Calculated properties

[PBEsol] CuAgSb₂ (Pm): V/N = 20 A^3/atom
[r2SCAN] β-WB, Ag substitutional on W (AgW), 1 in 14: density of electronic states g(E) within roughly 0.4 eV on either side of the Fermi level = 0.346 states/eV per atom
[r2SCAN] A15 Mo3Si (Pm-3n), Cd substituting for Si, 12.5% Cd: a-axis lattice constant = 4.907 Å, average distance from the dopant site to its 12 nearest neighbors = 2.804 Å, change in average atomic volume = 1.375 %
[vdW-DF3-opt1] Rh₃Zn (P6₃/mmc): density of electronic states g(E) within roughly 0.4 eV on either side of the Fermi level = 1.281 states/eV per atom
[LDA] Ca₃Pd₂Ag(110) (P4/mmm), 5.0 Å film: density of electronic states g(E) within roughly 0.2 eV on either side of the Fermi level = 0.389 states/eV per atom
[PBEsol] Mg2TiAu3 (P4/mmm), (110) surface, 4.5 Å film: density of electronic states g(E) within roughly 0.2 eV on either side of the Fermi level = 0.820 states/eV per atom, spin polarisation in the vicinity of the Fermi level = 19.80 %, maximum atom-resolved spin moment = 0.742 μB
[r2SCAN+D3(BJ)-ATM] LaHf₂Zn₉ (R3̄m), neutral Zn-site vacancy (VZn) (site 2 of 3), 36-atom cell: density of electronic states g(E) within roughly 0.4 eV on either side of the Fermi level = 0.650 states/eV per atom
[HSE06] FePt₂Mn (Cmmm): V/N = 15 A^3/atom
[PBEsol] YRu₂Ge₂ (I4/mmm), Sb substitutional on Ge (SbGe), 1 in 10: energy of substitution = 0.7 eV
[r2SCAN+rVV10] Hf4FePt (P4/mcc), (101) surface, 6.3 Å film: E_vac − E_F = 4.0 eV
[r2SCAN+SOC] ordered In₀.₅Al₀.₅S (C2/m), Cl substitutional on S (ClS) (2-fold site), 1 in 16: density of electronic states g(E) within roughly 0.4 eV on either side of the Fermi level = 0.053 states/eV per atom
[PBEsol] Mg₂CuF₈ (C2/m): mean nearest-neighbour (NN) distance of magnesium for a coordination number of 6 = 2.027 Å
[PBEsol] IrPtGe2 (P21/m): density of electronic states g(E) within roughly 0.2 eV on either side of the Fermi level = 0.166 states/eV per atom, shear modulus (VRH average) = 79.75 GPa, Young's modulus (Voigt–Reuss–Hill average) = 209.1 GPa, Poisson's ratio (Hill) = 0.311, speed of sound (longitudinal, polycrystalline) = 4.553 km s⁻¹, polycrystalline transverse sound velocity = 2.384 km s⁻¹
[PET-OMat-S (machine-learned potential)] K₂OsBr₆(110) (C2/m), 17.6 Å film: specific surface energy = 0.0 J m-2
[r2SCAN] BaPt₄Al₆ (P6̄m2), neutral Pt-site vacancy (VPt) (8-fold site), 33-atom cell: mean outward relaxation of the nearest neighbours around the defect = 0.114 Å, max. displacement of host atoms = 0.308 Å
[PET-MAD-S 1.6 (machine-learned potential)] pyrite-type SnN₂: V/N = 11 A^3/atom
[PET-MAD-S 1.6 (machine-learned potential)] TiRuRhZn (P4mm): elastic tensor component C44 = 75.76 GPa, Poisson's ratio (Hill) = 0.307, speed of sound (longitudinal, polycrystalline) = 5.625 km s⁻¹, polycrystalline transverse sound velocity = 2.967 km s⁻¹, Debye temperature (elastic) = 410.2 K
[SevenNet-l3i5 (machine-learned potential)] La₄RhO₇ (C2/m), neutral interstitial H atom (Hᵢ), 36-atom cell, from the pure elements: ΔE_f = 0.0 eV
[AM05] CoNi₂, (001)-cut slab, about 10 Å thick: density of electronic states g(E) within roughly 0.2 eV on either side of the Fermi level = 1.496 states/eV per atom, maximum atom-resolved spin moment = 1.910 μB
[r2SCAN+rVV10] Na₂MnSiO₄ (Pc), Li substitutional on Na (LiNa) (site 1 of 2), 1 in 8: net spin magnetization integrated over the cell = 20 μB, maximum atom-resolved spin moment = 4.177 μB
[HSE06] Ba₂GeBi₂ (C2/m), Rb substitutional on Ba (RbBa) (10-fold site), 1 in 12: calculated electronic gap between occupied and empty levels = 0.000 eV
[r2SCAN] BaRuV₂O₈ (P3̄m1), Sn substitutional on vanadium (Sn_V), 1 in 6: density of electronic states g(E) within roughly 0.4 eV on either side of the Fermi level = 0.170 states/eV per atom, spin polarisation in the vicinity of the Fermi level = -99.62 %, net spin magnetization integrated over the cell = 7 μB, maximum atom-resolved spin moment = 1.377 μB
[PBEsol] La3Pt2Si4 (C2/m), neutral Pt vacancy, 27-atom cell, from the pure elements: ΔE_f = 3.0 eV
[LDA] V₆RuPd (Pm3̄), neutral Ru-site vacancy (v_Ru), 32-atom cell, from the pure elements (remark: doubtful: it includes the strain energy of another functional's geometry): ΔE_f = 4.6 eV
[r2SCAN] MgS (F4̄3m): speed of sound (longitudinal, polycrystalline) = 6.539 km s⁻¹, polycrystalline transverse sound velocity = 3.207 km s⁻¹, Debye temperature (elastic) = 378.8 K
[HSE06] TiSi₂C₃ (P3m1): calculated largest spacing between adjacent energy levels near the Fermi level = 1.946 eV, calculated electronic gap between occupied and empty levels = 1.946 eV
[HSE06] Y₂PtSi, (001)-cut slab, about 7 Å thick (on the ordered crystal's own axes), with Sc for the outermost Y: E_vac − E_F = 3.2 eV
[r2SCAN] In₃Ga₄AlN₈ (R3m): a-axis lattice constant = 3.294 Å, cell length c = 65.27 Å
[HSE06] Ag₅In₂Sn₂ (P1̄) (remark: doubtful: it includes the strain energy of another functional's geometry): E_f = 0.0 eV per atom
[r2SCAN] ZrTiNi2Ge2 (R3m): V/N = 16 A^3/atom
[r2SCAN] CaC₂-III (C2/m), Ge substitutional on C (GeC) (4-fold site), 1 in 48: energy of substitution = 2.6 eV
[SevenNet-l3i5 (machine-learned potential)] ordered Hf₀.₇₅Ti₀.₂₅O₂ (Immm): E_f = -3.4 eV per atom